Simulation summary

formula & symmetry & theory & result \\
\hline
Dy$_2$GeTe & I4$_1$/amd & GGA-PBE & ρ 7.92 g/cm^3; energy above the convex hull of competing phases 40 meV atom⁻¹; N(E$_F$) 0.16 per eV per atom \\
BiB$_2$AsO$_6$ & P2$_1$ & HSE & computed E$_g$ 5.52 eV \\
Li$_3$Ag$_2$FeCl$_8$ & C2/m & r2SCAN+U & E$_f$ -1.32 eV atom⁻¹ \\
BeP2O6 & C2/c & HSE & computed E$_g$ 7.87 eV \\
LaCrN2 & Fdd2 & r²SCAN & ρ 6.41 g/cm^3; energy above the convex hull of competing phases 246 meV atom⁻¹; E$_{coh}$ 5.20 eV atom⁻¹; N(E$_F$) 0.23 per eV per atom \\
Mn$_3$Cr$_2$Se$_6$ & R-3 & r²SCAN & site magnetic moment (max.) 4.31 μB; spontaneous magnetization 0.00 T; energetic preference for ferromagnetism over the lowest-lying alternative ordering -14.5 meV per magnetic atom \\
Ba$_4$Mn$_3$O$_{10}$ & Cmce & r²SCAN & E$_f$ -2.67 eV atom⁻¹ \\
LaHg2 & P6/mmm & r²SCAN & ρ 11.26 g/cm^3; energy above the convex hull of competing phases -23 meV atom⁻¹; E$_{coh}$ 2.20 eV atom⁻¹; N(E$_F$) 0.70 per eV per atom \\